Simulation summary

- cubic diindium trioxide, Hf–vacancy complex (HfIn–VO), on the In site with 6 O neighbours at a mean 2.19 Å, net spin 1 μB at charge +2 and 0 μB at charge +1: DFT (r2SCAN) (remark: the pair isn't bound at some charges; the host also self-traps holes; from an extrapolated curve; such barriers missed their lab check, and real ones can be far lower) Marcus capture barrier (hole capture at charge +1) 0.58 eV
- interstitial O near the interfaces of Hf0.5Zr0.5O2 on an interfacial SiO2 layer on Si(001), 0.7 Å into the amorphous SiO2 from interface 2, the first interface of SiO2 with Hf0.5Zr0.5O2, bonded to 1 Hf + 2 Zr at charge 0, bonded to 1 Hf + 2 Si at charge -2, Fermi level at the VBM of Si, against O2 molecules: HISS (remark: one site in one model; the defect moves or rebonds away from this site; not checked against measurements) formation energy (charge 0) 1.28 eV
- bare tetragonal W2N(001), of the β-Mo2N type, etch step NF3(g) → 2 F (each on 1 W) + NF (on 1 W) (NF3 breaking its N-F bond), 1.46 nm² cell: r2SCAN+rVV10 (remark: the surface is metastable, as it has a lower form) zero-point correction to the reaction energy (from the separated reactants to the product) 0.03 eV
- SiH3SiH2 adsorbed on Ru/Si-terminated CsCl-type RuSi(110) precovered with 16.5 Ru per nm², 0.97 nm² cell: rev-vdW-DF2 (remark: the program warned about an electronic state; an adsorbed state may be short-lived) shortest bond from adsorbate Si to surface Ru 2.35 Å, shortest bond from adsorbate H to surface Ru 1.69 Å, longest Si-H bond length within the adsorbate 1.80 Å, Si-Si bond length within the adsorbate 2.36 Å
- (0001) surface of β-Si3N4 with NH2 and NH coverages of 6.0 and 6.0 nm⁻², F atom (bonded to C; 2.2 Å above the adsorbate-free surface's top heavy atom; one of 3 alike) of intact adsorbed hexafluoroacetylacetone (enol), coverage 0.67 per nm²: r2SCAN ΔSCF on r2SCAN+rVV10 geometries (remark: not checked against measurements; at best metastable, as a reacted form is lower) core-level F 1s binding-energy shift (relative to F bonded to C in gaseous Hhfac, F-C 1.35 Å) -3.16 eV, initial-state part of the F 1s shift (relative to F bonded to C in gaseous Hhfac, F-C 1.35 Å) -2.16 eV, final-state (screening) part of the F 1s shift (relative to F bonded to C in gaseous Hhfac, F-C 1.35 Å) -1.00 eV
- planar-constrained hexagonal h-GaN with 12.5% of the cations replaced by Li and 25% by Ti, stress-free, one quasi-random Ga30Ti12Li6N48 cell: r2SCAN+rVV10 effective coordination number of N 4.1, mean bond length of N 1.981 Å
- the gas-phase insertion WOF4 + SiF2 → WO(SiF3)F3: PBE0-D3(BJ)//ωB97X-D3(BJ) (remark: the same calculation in ωB97M-V missed its lab check on activation energies) activation enthalpy at 298 K (from separated reactants, singlet path) -12.2 kJ/mol
- gaseous WF4, name: tungsten tetrafluoride: binary-encounter-Bethe (BEB) theory on G0W0 levels//ωB97X-D3(BJ) (remark: not checked against measurements) peak total electron-impact ionization cross section 9.02 Å², electron energy at the peak of the ionization cross section 107 eV
- surface reaction CH2NH_ads → CH2_ads + NH_ads on NiAl(100), Al termination: harmonic transition-state theory on optB88-vdW//rev-vdW-DF2 (remark: the same calculation in rev-vdW-DF2 missed its lab check on barriers) log10 of the forward rate constant in s⁻¹ (200 °C) 0.5, log10 of the forward rate constant in s⁻¹ (300 °C) 2.9, log10 of the forward rate constant in s⁻¹ (400 °C) 4.6, log10 of the backward rate constant in s⁻¹ (300 °C, per site at unit coverages) -3.0, log10 of the reaction probability per collision from the gas (300 °C) 0.0
- hydroxylated α-cristobalite SiO2(101) surface (4.9 ≡Si–OH per nm²) with HF added at 2.5 per nm², one impact of a neutral 50 eV Ar atom, incident along the normal, aimed at a point 0.1 Å from the highest Si atom, on a line that passes 0.65 Å from F 0.4 Å above the top and 0.10 Å from Si 1.1 Å below the top, slab at 0 K: r2SCAN molecular dynamics (remark: not checked against measurements; a longer run might end differently; an atom too slow to escape was removed all the same; one trajectory, not a mean) number of the slab's bonds left broken (between the atoms that remain, after relaxing) 1, number of new bonds in the slab (between the atoms that remain, after relaxing) 2
- surface reaction SiH3SiHSiH3* → SiH3SiH* + SiH3* on the Si termination of TiSi(210) indexed with b < c < a: harmonic transition-state theory on rev-vdW-DF2 (remark: this method missed its lab check on barriers) log10 of the backward rate constant in s⁻¹ (300 °C, per site at unit coverages) 10.5
- gas-phase dissociative ionization e⁻ + TiEt4 → TiEt3⁺ (rearranged) + C2H5 + 2 e⁻: ωB97M-V//ωB97X-D3(BJ) (remark: not checked against measurements) thermochemical threshold energy at 0 K 8.00 eV
- zincblende gallium monophosphide, Ga-site Mo (MoGa), net spin 2 μB at charge +1 and 1 μB at charge 0: HISS (remark: such values missed their lab check) vertical emission energy if radiative (electron capture at charge +1) 1.35 eV, vertical photoionization energy (electron release from charge 0) 1.55 eV, vertical emission energy if radiative (hole capture at charge 0) 1.00 eV, vertical photoionization energy (hole release from charge +1) 1.19 eV
- freestanding (111)-oriented cubic Fm-3m HfO2 thin film with a thickness of 5 cation layers, with 2 × (O replaced by 2 F) on each face per 44 Å² cell: r2SCAN+rVV10 (remark: not checked against measurements; the film left that phase as it relaxed, and what it became depends on the search; the bare film was held to its symmetry) energy change from the bare film (per O replaced by 2 F, taking up HF and giving off H2O, negative if favorable) -2.462 eV
- reaction Al(N(CH3)2)2Br* → Al(N(CH3)2)Br* + N(CH3)2* on Al-terminated D023-ZrAl3(110): harmonic transition-state theory on optB88-vdW//rev-vdW-DF2 (remark: the same calculation in rev-vdW-DF2 missed its lab check on barriers) log10 of the forward rate constant in s⁻¹ (200 °C) 6.2, log10 of the forward rate constant in s⁻¹ (300 °C) 7.5, log10 of the forward rate constant in s⁻¹ (400 °C) 8.3, log10 of the backward rate constant in s⁻¹ (300 °C, per site at unit coverages) 4.1, log10 of the reaction probability per collision from the gas (300 °C) 0.0
- orthorhombic silicon carbodiimide nitride (Aea2), Si-site Bi (BiSi): hybrid DFT (HSE06) (remark: spin-orbit coupling matters here, and is left out; the carriers may be the host's own; a charge may not be stable; the host's gap may be too narrow; this method missed its lab check) transition level above valence band (+1/0) 0.79 eV, transition level below conduction band (+1/0) 4.99 eV, transition level above valence band (-1/-2) 5.14 eV, transition level below conduction band (-1/-2) 0.64 eV
- Ir(111) (clean), band of the symmetric N-C stretch of CH3 bonded to N (4 modes per cell) at the reacting site after the step Hf(NMe2)4 → Hf(NMe2)3* + NMe2*, 1.0 nm² cell: rev-vdW-DF2 (remark: not checked against measurements; the product may have lower forms) infrared intensity (per cell, field normal to the surface) 45 km/mol
- amorphous indium zinc oxide with an atomic In:Zn ratio of 1:3, In atom (neighbours O at 2.05, 2.07, 2.17, 2.28, 2.35 and 2.47 Å; nearest metal Zn at 3.18 Å), defect-free, quenched sample 5: HSE06 ΔSCF on r2SCAN geometries (remark: not checked against measurements; a learned potential made the glass) core-level In 3d binding-energy shift (relative to its element's mean in the defect-free film) -0.02 eV
- surface step SiCl3OC(CH3)(CHC(CH3)(O))* → Cl* + SiCl2OC(CH3)(CHC(CH3)(O))* on Sc/Si-terminated ScSi (010) (cell setting c < a < b): rev-vdW-DF2 (remark: not checked against measurements; a lower, chelated state may have been missed) reaction energy (each species adsorbed separately) -2.40 eV
- (001)-oriented ferroelectric PbZr0.5Ti0.5O3 film (P4mm) sandwiched between short-circuited iridium-terminated IrAl(001) electrodes, 17 cation planes thick, ending in (Zr,Ti)O2, ordered alloy, CsCl-type IrAl strained to fit the film, abrupt single-domain model, planes counted from the interface that the polarization points away from: r2SCAN+rVV10 (remark: not checked against measurements; the electrode is strained by up to 5.7%) density of states at the Fermi level in cation plane 1 0.049 per eV per cation, density of states at the Fermi level in cation plane 2 0.0032 per eV per cation, density of states at the Fermi level in cation plane 3 0.0018 per eV per cation, density of states at the Fermi level in cation plane 4 0.00011 per eV per cation, density of states at the Fermi level in cation plane 5 5.5e-05 per eV per cation, density of states at the Fermi level in cation plane 6 4e-06 per eV per cation
- clean Ge(111)-(2×2) adatom reconstruction, reaction SiH2I2(g) → SiH2I* + I* (dissociative adsorption; SiH2I goes to the Ge rest atom and I to the Ge adatom) at an adatom and the nearest rest atom (bare Ge and bare Ge), 1.66 nm² cell: HSE06-D3(BJ)//r2SCAN+rVV10 (remark: r2SCAN+rVV10 missed its lab check on barriers) activation barrier (from the adsorbed state) 0.18 eV, transition-state energy (relative to the separated reactants) -0.64 eV, reverse barrier 1.32 eV, overall barrier (largest rise from any state to a later one) 0.18 eV
- vitreous LaAlO3, reaction La-O + CH3OH → La-OCH3 + H-O of one molecule with one La-O bond, at one 2.68 Å bond picked as typical, with the attacked La bonded to 6 O, and the leaving O to 1 Al and 3 La at angles of 92°, 100° and 141° to the bond: r2SCAN+rVV10 (remark: not checked against measurements; a learned potential made the glass; other bonds change too; the search is unsure in glasses with a metal) energy of the molecule beside the bond before it reacts (relative to the free gas and the empty glass) 1.79 eV
- bare rutile GeO2(110), ordered monolayer of the amine C18H39N (R-NH2 → RNH2*, R = octadecyl), 3.74 molecules per nm², 2 per cell: r2SCAN+rVV10 on rev-vdW-DF2 geometries (remark: not checked against measurements; sensitive to the slab's thickness) reaction energy per molecule (from the uncoated surface and the gas, negative if favourable) -3.18 eV
- 4H-carborundum, C–Mg complex (CSi–MgSi), on the quasi-cubic site of Si and the quasi-cubic site of Si, net spin 1 μB at charge -1 and 0 μB at charge -2: hybrid DFT (HSE06) (remark: such barriers missed their lab check, and real ones can be far lower) classical capture barrier from the configuration-coordinate curves (electron capture at charge -1) 0.69 eV, Marcus capture barrier (electron capture at charge -1) 0.83 eV, Marcus capture barrier (hole capture at charge -2) 0.70 eV
- Sn impurity at the coincidence-matched Ru(0001)/Ta(110) (bcc) heterointerface, one solute atom per 0.76 nm², matched at 6:5 surface cells, rotated by 19.5°, Ta strained by 0.2% and -1.8%: DFT (PBEsol) (remark: the same calculation in r2SCAN missed its lab check; an idealized interface, with no sites tried inside the Ta; the conductor would break within itself first) Rice-Wang change in the work of separation per solute atom (negative if embrittling) (solute on the Ru fracture surface) -2.09 eV
- hexagonal boron nitride (P6_3mc), wurtzite structure, in shear on (10-10) along [-12-10], other stresses relaxed: RPBE true shear stress (at 21% shear strain) 65.3 GPa, true shear stress (at 22.8% shear strain) 66.6 GPa, true shear stress (at 23.6% shear strain) 65.9 GPa
- dangling bond on a Si atom bound to one other Si and two O atoms in the vicinity of the SiO2 interface on (110) Si0.75Ge0.25 pseudomorphic to Si, 1.4 Å into the amorphous SiO2 from interface 1, total charge 0, reaction: Si• + H2S → Si-SH + H: DFT (r2SCAN) (remark: one path at one site in one model; the bonds that change differ from those named; the released atom ends up bonded, not free; may include a change elsewhere in the stack; not checked against measurements) energy of the initial state relative to the neutral dangling bond alone and H2S in the gas 0.58 eV, energy of the transition state relative to the neutral dangling bond alone and H2S in the gas 0.78 eV, energy of the final state relative to the neutral dangling bond alone and H2S in the gas -0.75 eV
- Ti_2 on bare Si(100)-p(2×2) featuring buckled surface dimers, no passivation, lowest form found, unreacted with the surface: r2SCAN+rVV10 (remark: this method missed its lab check; may include a change of the surface itself; an atom lies within the surface; the intact adatom is only metastable; rests on an intact structure that is metastable against reacting with the surface; the flat form isn't level) binding energy per atom against isolated adatoms (positive if bound) -0.41 eV, energy to detach one atom as an isolated adatom -0.82 eV
- amorphous mixed oxide of indium, gallium and zinc in the atomic proportions 3:2:1, O atom (bonded to 2 In and 2 Zn; 3.93 Å from the defect) at an O vacancy holding two H (charge 0; as two H on metals; the missing O was bonded to 2 In, 1 Ga and 1 Zn; nearest metals Zn at 1.7 Å, Ga at 2.0 Å, In at 2.8 Å, In at 2.8 Å and In at 3.2 Å): LAK on r2SCAN geometries (remark: such values missed their lab check; a learned potential made the glass; includes a lasting rearrangement of the glass) quadrupole coupling C_Q of ¹⁷O -2.81 MHz
- tetragonal HfO2:Sr,Mo (P42/nmc, 6.25% Sr and 6.25% Mo relative to all cations), stress-free, one quasi-random Hf28Sr2Mo2O64 cell: DFT (PBEsol) (remark: not checked against measurements; the tetragonal cell is distorted, and is tetragonal only on average) shortest edge of the pseudocubic cell 5.092 Å, middle edge of the pseudocubic cell 5.121 Å, longest edge of the pseudocubic cell 5.167 Å
- initially unpassivated rhodium (111) surface with sulfur adsorbed to an areal density of 8.0 atoms/nm², 0.75 nm² cell: r2SCAN+rVV10 (remark: r2SCAN+rVV10's magnetism here may be an artefact) mean Bader charge before the modification (surface Rh bonded to 1 S of the added atoms) -0.05 e, mean Bader charge after the modification (surface Rh bonded to 1 S of the added atoms) 0.09 e, mean length of the intact back bonds to Rh before the modification (surface Rh bonded to 1 S of the added atoms) 2.668 Å, mean length of the intact back bonds to Rh after the modification (surface Rh bonded to 1 S of the added atoms) 2.673 Å
- the aqueous oxidation of the Si-Ge bond of Si(GeH3)(SiH3)(OH)-GeH3 (a cluster model of SiGe) by peracetic acid, 3 further explicit waters, etchant at 1 mol/L, an alternative to the lowest path found, one-step oxidation: r2SCAN-D4/SMD//B3LYP-D4 (remark: this method missed its lab check; a structure keeps a stray imaginary mode; ωB97M-V's barriers for Ge and SiGe are far above those from measured etch rates) Gibbs energy barrier at 25 °C (largest rise from the reactants or any minimum reached first) 52.3 kJ/mol